Computed values

* germanium-I, defect pair of a substitutional N impurity and a substitutional Al impurity (NGe–AlGe), spin-polarized, total moment 1 μB at charge state -1 and 0 μB at charge state -2: HISS (remark: one charge is never the lowest (negative U); this method missed its lab check) (-1/-2) defect level above the top of the valence band 0.74 eV, (-1/-2) defect level below the bottom of the conduction band 0.32 eV
* beta-gallia [C2/m], defect pair of an interstitial H atom and Ti replacing Ga (H(i)–Ti(Ga)), Ga site in a shell of 6 O, mean radius 2.00 Å, charge states +2 and +1 with net moments of 0 μB and 1 μB respectively, the +1 state being metastable: HSE06 (remark: the pair isn't bound at some charges) (+2/+1) defect level above the top of the valence band 3.18 eV, (+2/+1) defect level below the bottom of the conduction band 1.03 eV
* InAl3As4 [P-43m], Ta on Al's site, an ordered alloy: DD-RSH-CAM (remark: spin-orbit coupling matters here, and is left out; less sure for a partly filled d or f shell; a charge may not be stable) (0/-1) defect level above the top of the valence band 2.18 eV, (0/-1) defect level below the bottom of the conduction band 0.07 eV
* silicon-I, defect pair of a substitutional Se impurity and a substitutional Al impurity (SeSi–AlSi), spin-polarized, total moment 0 μB at charge state +1 and 1 μB at charge state 0: HISS (remark: this method missed its lab check) (+1/0) defect level above the top of the valence band 1.21 eV, (+1/0) defect level below the bottom of the conduction band 0.21 eV
* tetragonal rutile stannic oxide, Tc replacing Sn (TcSn), minimum-energy configuration at every charge state: HSE06 (remark: not checked against measurements) (+2/+1) defect level above the top of the valence band 0.86 eV, pressure coefficient of the (+2/+1) charge transition level with respect to the valence band edge 3 meV/GPa, pressure dependence of the (+2/+1) level depth below E_C, d(E_C − E_T)/dP 52 meV/GPa
* rock-salt magnesia, vacant Mg site (VMg), spin-polarized, total moment 2 μB at charge state 0 and 1 μB at charge state -1: DD-r2SCAN (0/-1) defect level above the top of the valence band 1.90 eV, (0/-1) defect level below the bottom of the conduction band 6.73 eV
* hexagonal germanium oxide, Rh replacing Ge (RhGe): G0W0@r2SCAN + r2SCAN relaxation energies (remark: less sure for a partly filled d or f shell; the host's gap may be too narrow; not converged with the cell's size; not checked against measurements) (+2/+1) defect level above the top of the valence band 1.34 eV, (+1/0) defect level above the top of the valence band 2.86 eV
* 4H-silicon carbide, defect pair of a vacant C site and Ge replacing Si (VC–GeSi), on a hexagonal Si lattice site and a quasi-cubic C lattice site, total spin moment 1 μB in the -1 charge state and 0 μB in the -2 charge state: HSE06 (-1/-2) defect level above the top of the valence band 2.75 eV, (-1/-2) defect level below the bottom of the conduction band 0.39 eV
* Ge4 S3 Se1 [P-1], interstitial Au atom (Au(i)), ordered phase of the alloy: r2SCAN+rVV10 with HSE06 band edges (remark: a lower state may be missing; spin-orbit coupling matters here, and is left out; less sure for a partly filled d or f shell) (+1/-1) defect level above the top of the valence band 1.04 eV, (+1/-1) defect level below the bottom of the conduction band 0.58 eV
* isolated Ti adatom on 2% biaxially compressed free-standing monolayer 2H-WSe2: dielectric-dependent range-separated hybrid r2SCAN (remark: the same atoms are lower as another defect; such values missed their lab check) (+1/0) defect level above the top of the valence band 1.40 eV, (+1/0) defect level below the bottom of the conduction band 1.26 eV, vacuum-referenced (+1/0) charge transition level -4.30 eV
* HfZrO4 [P21], interstitial Co, an ordered alloy: HSE06 (remark: a lower state may be missing; less sure for a partly filled d or f shell; the host's gap may be too narrow; this method missed its lab check) (0/-2) defect level above the top of the valence band 5.04 eV, (0/-2) defect level below the bottom of the conduction band 0.70 eV
* monoclinic HfO2 [P21/c], In on Hf's site next to interstitial H, in its lowest form at each charge: HSE06 (remark: not checked against measurements) (+1/0) defect level above the top of the valence band 0.40 eV, pressure coefficient of the (+1/0) charge transition level with respect to the valence band edge -5 meV/GPa, pressure dependence of the (+1/0) level depth below E_C, d(E_C − E_T)/dP 5 meV/GPa
* monoclinic ZrO2 [P21/c], As on Zr's site, net spin 1 μB at charge -2 and 0 μB at charge -3: r²SCAN (remark: one charge is never the lowest (negative U); the same atoms are lower as another defect; this method missed its lab check) (-2/-3) defect level above the top of the valence band 4.04 eV, (-2/-3) defect level below the bottom of the conduction band 0.11 eV
* theta-aluminium oxide, vacant O site (VO), 3-coordinate O site, mean O–Al bond length 1.83 Å, spin-only moments 0 μB (charge +2) and 1 μB (charge +1): HISS (remark: one charge is never the lowest (negative U); this method missed its lab check) (+2/+1) defect level above the top of the valence band 4.36 eV, (+2/+1) defect level below the bottom of the conduction band 3.48 eV
* rutile TiO2 [P42/mnm], F on O's site, net spin 0 μB at charge +1 and 1 μB at charge 0: HISS (remark: depends on the cell's size; this method missed its lab check) (+1/0) defect level above the top of the valence band 3.35 eV, (+1/0) defect level below the bottom of the conduction band 0.81 eV
* Al7 B1 N8 [Cm], Re replacing Al (ReAl), ordered compound, not a random alloy, Wyckoff site 4b, 4 × N at d_avg = 1.90 Å: HSE06 (remark: spin-orbit coupling matters here, and is left out; less sure for a partly filled d or f shell; the host's gap may be too narrow) (+4/+3) defect level above the top of the valence band 0.54 eV, (+4/+3) defect level below the bottom of the conduction band 4.51 eV, (+3/+2) defect level above the top of the valence band 1.40 eV, (+3/+2) defect level below the bottom of the conduction band 3.65 eV, (+2/+1) defect level above the top of the valence band 2.40 eV, (+2/+1) defect level below the bottom of the conduction band 2.64 eV
* zirconium orthosilicate [I41/amd], defect pair of an interstitial H atom and P replacing Si (H(i)–P(Si)), minimum-energy configuration at every charge state: r²SCAN (remark: not checked against measurements) (0/-2) defect level above the top of the valence band 5.00 eV, pressure coefficient of the (0/-2) charge transition level with respect to the valence band edge 25 meV/GPa, pressure dependence of the (0/-2) level depth below E_C, d(E_C − E_T)/dP 2 meV/GPa
* cubic scandium(III) oxide, Nb replacing Sc (NbSc), 8a site, CN = 6 (O), d_avg = 2.12 Å: DD-RSH-CAM (remark: less sure for a partly filled d or f shell; the host's gap may be too wide) (-1/-2) defect level above the top of the valence band 6.68 eV, (-1/-2) defect level below the bottom of the conduction band 0.60 eV
* P_Cl point defect in suspended monolayer BiOCl: r2SCAN+rVV10 (remark: depends on the cell's size; the same atoms are lower as another defect; one charge is never the lowest in HSE06 (negative U); such values missed their lab check) (+1/0) defect level above the top of the valence band 1.63 eV, (+1/0) defect level below the bottom of the conduction band 1.56 eV, vacuum-referenced (+1/0) charge transition level -6.08 eV
* alpha-TeO2 [P41212], Pd on Te's site: HSE06 (remark: less sure for a partly filled d or f shell; the host's gap may be too narrow) (+1/-1) defect level above the top of the valence band 0.78 eV, (+1/-1) defect level below the bottom of the conduction band 3.41 eV, (-1/-2) defect level above the top of the valence band 1.29 eV, (-1/-2) defect level below the bottom of the conduction band 2.90 eV, (-2/-3) defect level above the top of the valence band 3.14 eV, (-2/-3) defect level below the bottom of the conduction band 1.06 eV
* 2H-MoTe2 [P63/mmc], Sn on Mo's site: r2SCAN+rVV10 with HSE06 band edges (remark: a charge may not be stable) (-1/-2) defect level above the top of the valence band 0.96 eV, (-1/-2) defect level below the bottom of the conduction band 0.23 eV
* Ga7AlAs8 [F-43m], Hf on Ga's site, an ordered alloy, on the 24g site with 4 As neighbours at a mean 2.46 Å: DD-RSH-CAM (remark: spin-orbit coupling matters here, and is left out; less sure for a partly filled d or f shell; this method missed its lab check) (+1/0) defect level above the top of the valence band 1.35 eV, (+1/0) defect level below the bottom of the conduction band 0.35 eV
* Al8SbAs7 [F-43m], Se on Sb's site, an ordered alloy: r2SCAN with HSE06 band edges + a hydrogenic model with r2SCAN's band mass (remark: this method missed its lab check) (+1/0) defect level above the top of the valence band 1.62 eV, (+1/0) defect level below the bottom of the conduction band 0.03 eV
* zinc-blende CdTe [F-43m], Si on Cd's site: HSE06 (remark: spin-orbit coupling matters here, and is left out; a charge may not be stable) (+2/+1) defect level above the top of the valence band 1.00 eV, (+2/+1) defect level below the bottom of the conduction band 0.57 eV, (+1/0) defect level above the top of the valence band 1.14 eV, (+1/0) defect level below the bottom of the conduction band 0.44 eV